DFT results

[PBE+D3(BJ)] Ga2AlTl3Se5Te (#8): formation energy = -0.35 eV/atom
[HSE06@PBE] HgSbS3 (#2), freestanding sheet, thickness of 2 layers: ionization energy = 6.71 eV